r2SCAN+rVV10 run on monoclinic MgPt2Co [C2/m, monoclinic] finished: magnetic moment = 0.6 Bohr magnetons per atom
HSE run on Zr2N2O [C2/m] (remark: doubtful: it includes the strain energy of another functional's geometry) finished: formation energy = -2.2 eV atom⁻¹